Computed values

According to DFT (PBEsol), the (10-10) surface of Mg3ZrCu4 (R-3m) (6.4 Å film) has a density of states N(E) averaged over approximately E$_{F}$ ± 0.2 eV of 0.556 states/eV per atom.

At the r2SCAN+SOC level, the (110) surface of LaRhGe (I41md) (6.1 Å film) shows a density of states N(E) averaged over approximately E$_{F}$ ± 0.2 eV of 0.752 states/eV per atom.

According to TM, a (001)-oriented surface of orthorhombic KAu$_{3}$Sn$_{3}$ (No. 59) (t$_{film}$ = 9.3 Å) has a density of states N(E) averaged over approximately E$_{F}$ ± 0.2 eV of 0.428 states/eV per atom.

According to HISS, a thin film exposing the (100) face of Ta$_{4}$Mo (around 11 Å thick, {210} surface in the parent cubic setting, substitutional Zr on the outermost Ta sites) has a density of states N(E) averaged over approximately E$_{F}$ ± 0.2 eV of 0.855 states/eV per atom.